{"formula": "Cs6Bi4O9", "sg": "P-1", "xc": "r2SCAN", "bulk elastic modulus [GPa]": 21}
{"formula": "AlBiMnO5", "sg": "Pbam", "xc": "r2SCAN+U", "bulk elastic modulus [GPa]": 186}
{"formula": "InIrTi6", "sg": "Pm-3", "xc": "r2SCAN", "bulk elastic modulus [GPa]": 138}
{"formula": "Bi3InS6", "sg": "R3m", "xc": "r2SCAN+rVV10", "bulk elastic modulus [GPa]": 36}
{"formula": "Fe3MnTa4", "sg": "P4/mmm", "xc": "r2SCAN", "bulk elastic modulus [GPa]": 223}
{"formula": "Pt4Si3Y2Zn", "sg": "P-4m2", "xc": "r2SCAN", "bulk elastic modulus [GPa]": 160}
{"formula": "F13Hf2Na5", "sg": "C2/m", "xc": "r2SCAN", "bulk elastic modulus [GPa]": 52}
{"formula": "GaTi3N2", "sg": "P63/mmc", "xc": "r2SCAN", "bulk elastic modulus [GPa]": 196}
{"formula": "AlOY3", "sg": "Cmcm", "xc": "r2SCAN", "bulk elastic modulus [GPa]": 81}
{"formula": "TaCrRh6", "sg": "P4/mmm", "xc": "r2SCAN", "bulk elastic modulus [GPa]": 258}
{"formula": "As3CoMn3Rh2", "sg": "Amm2", "xc": "r2SCAN", "bulk elastic modulus [GPa]": 124}
{"formula": "MnPdCu2", "sg": "P4/mmm", "xc": "r2SCAN", "bulk elastic modulus [GPa]": 150}
{"formula": "Ir2VAl", "sg": "P4/mmm", "xc": "r2SCAN", "bulk elastic modulus [GPa]": 261}
{"formula": "BaCr2O8Y", "sg": "C2", "xc": "r2SCAN+U", "bulk elastic modulus [GPa]": 54}
{"formula": "Te3V2", "sg": "P2_1/m", "xc": "r2SCAN", "bulk elastic modulus [GPa]": 49}
{"formula": "Pd9Y2Zn", "sg": "P4/mmm", "xc": "r2SCAN", "bulk elastic modulus [GPa]": 145}